Formula & Case & Method & Remark & Shortest silicon–hydrogen distance, from the molecule to an inhibitor [angstrom] & Vertical distance of the precursor's Si above the undisturbed layer's highest heavy atom [angstrom] & net Bader charge of the adsorbed molecule [e] \\
\hline
TiN(100) (clean surface) & SiH3(NSi2H6) adsorbed on a full inhibitor layer of butanethiol (bound by BuSH → C4H9S* + ½ H2; 5.6 per nm²), in-plane cell area 1.78 nm² & r2SCAN+rVV10 & the reference layer relaxed to a lower form & 2.89 & 3.2 & 0.01 \\